First-principles data

We ran DFT-PBE on HfReC2 [P63/mmc, #194] and found that its shear modulus is 123 GPa and its Young's modulus is 325 GPa. We ran r2SCAN+rVV10 on AgBeBO3 [P1, #1] and found that its shear modulus is 39.4 GPa and its Young's modulus is 104 GPa.